Crystal & System & Method & Remark & Result \\
\hline
vacuum-separated HfO₂ (101) slab containing 8 cation planes and constructed from the non-centrosymmetric orthorhombic structure (space group Pca2_1) & polar axis c, with 1 × (3 O replaced by 2 N) on each face per 36 Å² cell, faces named by its polarization as cut & HSE06 on r2SCAN+rVV10 geometries & not checked against measurements; the film left that phase as it relaxed, and what it became depends on the search; the k-mesh can miss a band edge & ionization potential (IP) on the positive-polarization side 5.97 eV; ionisation potential at the negatively polarised face 5.96 eV; electron affinity χ of the positively poled surface 1.22 eV; depth of the conduction band minimum below the vacuum level of the negative polar face 1.21 eV; calculated band gap (counting any surface states) 4.74 eV \\
vacuum-separated ZrO₂ (001) slab containing 12 cation planes and constructed from the non-centrosymmetric orthorhombic structure (space group Pca2_1) & polar axis c, with 1 × (OH⁻ added on the positive face and H⁺ added on the negative face) per 27 Å² cell & one-shot HSE06 on r2SCAN+rVV10 orbitals and geometries & this method missed its lab check; sensitive to the arrangement of H; the k-mesh can miss a band edge & bulk-referenced ionization potential of the positively polarized surface 7.65 eV; bulk-based ionization potential (IP) of the negative polar face 7.28 eV \\
vacuum-separated Hf₀.₅Zr₀.₅O₂ (111) slab containing 3 cation planes and constructed from the non-centrosymmetric orthorhombic structure (space group Pca2_1) & polar axis c, Hf and Zr in alternate planes, with 4 H2O taken up on each face and 1 × (H⁺ taken off on the positive face and H⁺ added on the negative face) per 45 Å² cell & HSE06 on r2SCAN+rVV10 geometries & this method missed its lab check; some molecules are loosely bound and turn easily; sensitive to the arrangement of H; the k-mesh can miss a band edge & bulk-referenced ionization potential of the positively polarized surface 6.99 eV; bulk-based ionization potential (IP) of the negative polar face 6.09 eV \\